Within r2SCAN+rVV10, BiGd3I4O4 in Amm2, orthorhombic is found to have an average Bader charge of Gd of 2.07 e, an average Bader charge of Bi of 1.81 e, an average Bader charge of O of -1.34 e and an average Bader charge of I of -0.67 e.

LuVF7 in P21/m was studied in r2SCAN+U, where its electric field gradient Vzz at Lu equals 13.9 ×10²¹ V/m², its ηQ(Lu) equals 0.57, its Lu quadrupolar coupling magnitude equals 1172 MHz, its highest-frequency Lu NQR line equals 243 MHz, its electric field gradient Vzz at V equals 6.23 ×10²¹ V/m² and its ηQ(V) equals 0.01.

Within r2SCAN+rVV10, Br2NaTl in R-3m, rhombohedral is found to have an average Bader charge of Na of 0.88 e, an average Bader charge of Tl of 0.66 e and an average Bader charge of Br of -0.77 e.

Within r2SCAN meta-GGA, Ga2RhSc8 in C2/m, monoclinic is found to have a mean atomic volume of 21.1 Å³ per atom.